aqueous [InBr(H2O)5]²⁺, octahedral, singlet by B3LYP-D4/C-PCM with 12 explicit outer waters → av. In–Br bond distance 2.603 Å, average In–OH₂ bond length 2.225 Å, H-bond count with outer waters (solute as donor) 10, no. of H-bonds accepted from outer H₂O 3
bare α-Al2O3(0001), C atom (in C2H5; bonded to 3 H and C) of reacted GaEt3 (split into C4H10Ga (on Al and O) and C2H5 (on Al)), coverage 0.73 per nm² by HSE06 ΔSCF on r²SCAN+rVV10 geometries (remark: not checked against measurements; other products may be lower) → C 1s binding energy shift relative to C bonded to 3 H and C in gas-phase GaEt3 -1.20 eV